Computed values

Formula; Symmetry; Method; Remark; Magnetic moment [μB per atom]
GaAlTe2; P21; r2SCANh; -; 0.0
perovskite calcium stannate; -; r2SCAN meta-GGA; -; 0.0
Ti4FeCo; F-43m; r2SCAN meta-GGA; -; 0.0
Nb5Fe4Pd; C2/m; r2SCAN meta-GGA; -; 0.6
PbGeTe2; Fd-3m; r2SCAN+rVV10; -; 0.0
Mn3GaAl5; P4/nmm; r2SCAN meta-GGA; -; 0.0
Mg2IrO4; #10; r2SCAN meta-GGA; the magnetic order is undecided; 0.0
CrTi2O6; #136; HSE06 hybrid DFT; the magnetic order is undecided; 0.2
La2MgGeO6; #2; r2SCAN meta-GGA; -; 0.0
LuAl3O6; #15; r2SCAN+rVV10; -; 0.0
Y3TiO6; #1; r2SCAN+U; -; 0.0
BaSr2Be6As6; #162; r2SCAN meta-GGA; -; 0.0
LuCo3Cr4O12; #204; r2SCAN meta-GGA; -; 0.0
FeCoSb; #216; r2SCAN meta-GGA; -; 1.3
Ra5Pb2Te4; #166; optB86b-vdW; -; 0.0
MgSO3·5H2O; #2; r2SCAN+rVV10; -; 0.0
Mg5O3; #164; r2SCAN meta-GGA; -; 0.0
LiZrPtAl; #216; r2SCAN meta-GGA; -; 0.0
SrNiHf2O6; #6; r2SCAN+U; -; 0.0
La3AgO5; #11; r2SCAN meta-GGA; -; 0.0
BaAgP; #187; HSEsol; -; 0.0
Co2Zr2TaN5; #8; r2SCAN meta-GGA; -; 0.0
Se2Br; #62; r2SCAN+rVV10; -; 0.0
Ir3Cu5; #194; r2SCAN meta-GGA; -; 0.0
MgBe8P6; #11; r2SCAN meta-GGA; -; 0.0
HfVFe; #74; r2SCAN+rVV10; the magnetic order is undecided; 0.2
Zn5CN2; #166; r2SCAN+rVV10; -; 0.0
CoPd5ZnS2; I-4m2; DFT (PBEsol); -; 0.0
Ni3In2Bi5; #2; r2SCAN+rVV10; -; 0.0
Hf2ZrNi9; #194; r2SCAN meta-GGA; -; 0.0
CaMnO(SeO3); P-1; r2SCAN+U; -; 0.0
Bi2TeS2; #62; r2SCAN+rVV10; -; 0.0